crystal  case  theory  remark  result
decomposition of *CH3OH to *CH3 and *OH on CO-modified Rh(211) (CO coverage 9.4 nm⁻²)  A = 1.07 nm²  harmonic transition-state theory on RPBE//rev-vdW-DF2  the reactant is unbound in this method, so this means little  log10 of the forward rate coefficient in s⁻¹ at 200 °C -11.0; log10 of the forward rate coefficient in s⁻¹ at 300 °C -6.9; log10 of the forward rate coefficient in s⁻¹ at 400 °C -4.0
reaction MoH2Cp2* → MoHCp2* + H* on Mo(110) precovered with 11.4 O per nm²  A = 1.75 nm²  harmonic transition-state theory on RPBE//rev-vdW-DF2  an adsorbate's ring lies on the surface, and has nearly left its metal; the layer has a lower arrangement that the search missed; the barrier may be far too high, as the path may not begin at the reactant's lowest pose; the layer rearranges into a higher form than its reference, and a lower one may exist; only an estimate, as no saddle converged; may be too fast, as any rise to the separated fragments isn't counted; the reactant is unbound in this method, so this means little  log10 of the forward rate coefficient in s⁻¹ at 200 °C 4.0; log10 of the forward rate coefficient in s⁻¹ at 300 °C 5.6; log10 of the forward rate coefficient in s⁻¹ at 400 °C 6.8
*Al(C2H5)3 decomposition to *Al(C2H5)2 + *C2H5 over the Al-terminated (110) facet of Al3Ti already covered by 17.9 Ti adatoms per nm²  A = 1.4 nm²  harmonic transition-state theory on RPBE//rev-vdW-DF2  the program warned about an electronic state; an adsorbed state may be short-lived; it may split as it lands; no saddle, and the path may rise further; may be too fast, as any rise to the separated fragments isn't counted  log10 of the forward rate coefficient in s⁻¹ at 200 °C 12.7; log10 of the forward rate coefficient in s⁻¹ at 300 °C 12.7; log10 of the forward rate coefficient in s⁻¹ at 400 °C 12.7
dissociation of adsorbed SiF4 into adsorbed SiF3 and F on Si/Ti-terminated C54 TiSi2(131) (a < b < c setting)  -  harmonic transition-state theory on optB88-vdW//rev-vdW-DF2  the same calculation in rev-vdW-DF2 missed its lab check on barriers; DFT didn't follow the whole path  log10 of the forward rate coefficient in s⁻¹ at 200 °C 10.2; log10 of the forward rate coefficient in s⁻¹ at 300 °C 10.5; log10 of the forward rate coefficient in s⁻¹ at 400 °C 10.8; log10 kb (s⁻¹ per site, unit coverages) at 300 °C -1.4; log10 of the reaction probability per incident gas molecule at 300 °C -0.2
the reaction AlHF2* → AlF2* + H* on Al-terminated Ni2Al3(10-11)  -  harmonic transition-state theory on optB88-vdW//rev-vdW-DF2  the same calculation in rev-vdW-DF2 missed its lab check on barriers  log10 of the forward rate coefficient in s⁻¹ at 200 °C 8.0; log10 of the forward rate coefficient in s⁻¹ at 300 °C 8.9; log10 of the forward rate coefficient in s⁻¹ at 400 °C 9.6; log10 kb (s⁻¹ per site, unit coverages) at 300 °C 10.8; log10 of the reaction probability per incident gas molecule at 300 °C 0.0
reaction SiN(C(CH3)(NCH3))(CH3)* → Me-amd* + Si* on Co/Si-terminated CoSi2(110)  Me-amd: N,N'-dimethylacetamidinate  harmonic transition-state theory on RPBE//rev-vdW-DF2  -  log10 of the forward rate coefficient in s⁻¹ at 200 °C 0.6; log10 of the forward rate coefficient in s⁻¹ at 300 °C 2.5; log10 of the forward rate coefficient in s⁻¹ at 400 °C 3.9; log10 kb (s⁻¹ per site, unit coverages) at 300 °C 6.3
elementary step IrO(CHD)* → IrO* + CHD* over Ir(100)  chd: 1,3-cyclohexadiene  harmonic transition-state theory on optB88-vdW//rev-vdW-DF2  the same calculation in rev-vdW-DF2 missed its lab check on barriers; the barrier may be far too high, as the path may not begin at the reactant's lowest pose; DFT didn't follow the whole path; the saddle is mainly another motion than the bond's breaking  log10 of the forward rate coefficient in s⁻¹ at 200 °C -2.3; log10 of the forward rate coefficient in s⁻¹ at 300 °C 0.3; log10 of the forward rate coefficient in s⁻¹ at 400 °C 2.1; log10 kb (s⁻¹ per site, unit coverages) at 300 °C -10.1
elementary step Ta(CH3O)3(NH2)(ad) → Ta(CH3O)2(NH2)(ad) + CH3O(ad) on ε-TaN(10-11) terminated by N atoms  -  harmonic transition-state theory on optB88-vdW//rev-vdW-DF2  the same calculation in rev-vdW-DF2 missed its lab check on barriers  log10 of the forward rate coefficient in s⁻¹ at 200 °C 5.6; log10 of the forward rate coefficient in s⁻¹ at 300 °C 7.0; log10 of the forward rate coefficient in s⁻¹ at 400 °C 8.0; log10 kb (s⁻¹ per site, unit coverages) at 300 °C 5.0
reaction Ru(tmm)(CO)3* → Ru(CH2C(CH)CH2)(CO)3* + H* on Al-terminated RuAl(100) precovered with 3.1 CH3CH(CH2)CH3 per nm²  1.61 nm² cell, tmm: trimethylenemethane  harmonic transition-state theory on RPBE//rev-vdW-DF2  may be too fast, as any rise to the separated fragments isn't counted; the reactant is unbound in this method, so this means little  log10 of the forward rate coefficient in s⁻¹ at 200 °C -3.1; log10 of the forward rate coefficient in s⁻¹ at 300 °C -0.4; log10 of the forward rate coefficient in s⁻¹ at 400 °C 1.5
reaction Ni(CH2CHCH2)(Cp)* → Ni(CH2CHCH2)* + (Cp)* on Ni-terminated δ-Ni2Si(100) (axes b < a < c)  -  harmonic transition-state theory on rev-vdW-DF2  this method missed its lab check on barriers; an adsorbate's ring lies on the surface, and has nearly left its metal; the saddle has no imaginary mode on a rigid slab  log10 of the forward rate coefficient in s⁻¹ at 200 °C 10.9; log10 of the forward rate coefficient in s⁻¹ at 300 °C 11.3; log10 of the forward rate coefficient in s⁻¹ at 400 °C 11.7
the reaction SiBr2CH3* → SiBrCH3* + Br* on Si-terminated ZrSi2(021) (axes c < a < b)  -  harmonic transition-state theory on r²SCAN+rVV10//rev-vdW-DF2  the same calculation in rev-vdW-DF2 missed its lab check on barriers; the saddle has no imaginary mode on a rigid slab; further bonds break past the saddle  log10 of the forward rate coefficient in s⁻¹ at 200 °C 8.2; log10 of the forward rate coefficient in s⁻¹ at 300 °C 9.0; log10 of the forward rate coefficient in s⁻¹ at 400 °C 9.6; log10 kb (s⁻¹ per site, unit coverages) at 300 °C 2.2
H loss from adsorbed Ni(CH2CHCH2)2 to give Ni(CH2CHCH2)(CH2CHCH)* and H* on the Ni/Si termination of NiSi(111) after preadsorption of 5.2 I atoms nm⁻²  A = 1.16 nm²  harmonic transition-state theory on r²SCAN+rVV10//rev-vdW-DF2  the same calculation in rev-vdW-DF2 missed its lab check on clean surfaces' barriers; the layer rearranges into a higher form than its reference, and a lower one may exist; may be too fast, as any rise to the separated fragments isn't counted  log10 of the forward rate coefficient in s⁻¹ at 200 °C 3.8; log10 of the forward rate coefficient in s⁻¹ at 300 °C 5.5; log10 of the forward rate coefficient in s⁻¹ at 400 °C 6.7; log10 of the reactive sticking probability at 300 °C, assuming no blocking by the layer -5.2
the reaction SiH3Cl* → SiH2Cl* + H* on Si-terminated tetragonal MoSi2(112) precovered with 16.9 F per nm²  1.24 nm² cell  harmonic transition-state theory on RPBE//rev-vdW-DF2  the surface itself rearranges; the layer has a lower arrangement that the search missed; the layer rearranges into a higher form than its reference, and a lower one may exist; may include a further rebuilding of the surface; the reactant is unbound in this method, so this means little  log10 of the forward rate coefficient in s⁻¹ at 200 °C -15.3; log10 of the forward rate coefficient in s⁻¹ at 300 °C -10.7; log10 of the forward rate coefficient in s⁻¹ at 400 °C -7.4
SiH3N(CH3)2* → SiH2N(CH3)2* + H* on the Si-terminated MnP-type RhSi(011) surface (b < a < c setting) with 12.6 Si nm⁻² preadsorbed  A = 1.58 nm²  harmonic transition-state theory on optB88-vdW//rev-vdW-DF2  the same calculation in rev-vdW-DF2 missed its lab check on clean surfaces' barriers; the search may have missed a lower arrangement of the layer; may be too fast, as any rise to the separated fragments isn't counted  log10 of the forward rate coefficient in s⁻¹ at 200 °C 7.9; log10 of the forward rate coefficient in s⁻¹ at 300 °C 8.6; log10 of the forward rate coefficient in s⁻¹ at 400 °C 9.1; log10 of the reaction probability per incident gas molecule at 300 °C -2.4
the reaction Pt(CH2CHCH2)2* → Pt(CH2CHCH2)(CH2CHCH)* + H* on Si-terminated PtSi(011) (axes b < a < c) precovered with 3.8 CH3 per nm²  1.58 nm² cell  harmonic transition-state theory on rev-vdW-DF2  this method missed its lab check on clean surfaces' barriers; the layer rearranges into a higher form than its reference, and a lower one may exist; the barrier may be too high, as the path starts above the reactants' lowest state; the barrier may be too low, as DFT didn't follow the whole path; may be too fast, as any rise to the separated fragments isn't counted  log10 of the forward rate coefficient in s⁻¹ at 200 °C -0.1; log10 of the forward rate coefficient in s⁻¹ at 300 °C 2.3; log10 of the forward rate coefficient in s⁻¹ at 400 °C 3.9
reaction Si2Cl6* → 2 SiCl3* on Co/Si-terminated CoSi(100) precovered with 20.5 Co per nm²  A = 1.17 nm²  harmonic transition-state theory on r²SCAN+rVV10//rev-vdW-DF2  the same calculation in rev-vdW-DF2 missed its lab check on clean surfaces' barriers; the energy of spin polarization is rev-vdW-DF2's; it may split as it lands; the path may rise further; only an estimate, as no saddle converged; the slab's lower magnetic state isn't used; may be too fast, as any rise to the separated fragments isn't counted; further bonds break past the saddle  log10 of the forward rate coefficient in s⁻¹ at 200 °C 12.2; log10 of the forward rate coefficient in s⁻¹ at 300 °C 12.2; log10 of the forward rate coefficient in s⁻¹ at 400 °C 12.2